Simulation summary

Calculations on the (110) face of cubic Rb₂SbBr₆ (rubidium hexabromoantimonate(IV)) [Fm-3m] (outermost layer half a plane of Br, subsurface Rb₂SbBr₂) with r²SCAN+rVV10 yield an outer atoms move out from slab middle (Br) of -0.06 Å.
With r²SCAN+rVV10 with HSE06 band edges, we obtain for Va_Te in monoclinic CdAg₂SiTe₂Se₂ [C2] (defect formation energy minimized over growth conditions) a formation energy with Fermi level in mid gap of 1.63 eV.
Calculations on oxygen vacancy diffusion in alpha-gallium(III) oxide (ion charge: -2, path: the easiest) with r²SCAN on a learned potential's paths yield a migration barrier of 1.39 eV.
Calculations on Va_Au in triclinic ScAu₃O₆ [P-1] (1e site (0.5, 0.5, 0)) with DFT-HSE06 yield a transition level above valence band (-1/-3) of 1.60 eV and a transition level below conduction band (-1/-3) of 0.94 eV.
With DFT-HSE06, we obtain for the Li_Zn-N_O complex in wurtzite zinc(II) oxide (remark: the host may rearrange around Li_Zn–N_O(+4); the host may rearrange around Li_Zn–N_O(+2)) a transition level above valence band (+4/+2) of 0.42 eV and a transition level below conduction band (+4/+2) of 2.11 eV.
With DFT-HSE06, we obtain for the (102) surface of Ag2GaBS4 [I-4] (ending in S over Ag2GaBS, from the bulk band edges) an electron affinity of 3.61 eV.
With r²SCAN+rVV10, we obtain for a dilute Sn impurity in hexagonal Bi₅HfLa₃ [P6₃/mcm] (remark: it replaces Bi) a heat of solution at saturation of 0.31 eV and a change of volume of -2.3 Å³ per solute atom.
Calculations on Asᵢ in scheelite-type lanthanum arsenate with r²SCAN with HSE06 band edges yield a zero phonon line (electron capture at charge +4) of 5.05 eV, a relaxation energy (electron capture at charge +4) of 1.31 eV, a mean phonon energy (electron capture at charge +4) of 65 meV, a lower bound on the Huang Rhys factor (electron capture at charge +4) of 20.2, a classical barrier to nonradiative capture (electron capture at charge +4) of 2.66 eV and an emission peak if radiative (electron capture at charge +4) of 3.74 eV.
Calculations on N migration by the interstitial mechanism in Cu2O (cuprite, charge -1) with RPA+ on HSE06's orbitals (remark: At the lowest form the closed shell isn't the lowest electronic state; In HSE06 the form with 2 unpaired electrons is 0.26 eV lower, and its own barrier is 1.32 eV; this method missed its lab check) yield a migration barrier (in all three dimensions) of 1.33 eV.
Calculations on monoclinic PtNiS₄ [C2/m] with r²SCAN+rVV10 yield a calculated layer band gap of 0.86 eV, a calculated layer least direct gap of 0.93 eV and a calculated layer band gap with spin-orbit coupling of 0.80 eV.
With DFT-r2SCAN, we obtain for hexagonal Sn₃BaO₄(10-10) [P-62c] (outermost layer Sn, subsurface 2 O, from the bulk band edges) an electron affinity of 2.97 eV.
Calculations on trigonal In₃Sr₉O₂(10-10) [P-3m1] (outermost layer half a plane of Sr, subsurface Sr) with DFT-r2SCAN yield an outer atoms move out from slab middle (Sr) of 0.41 Å.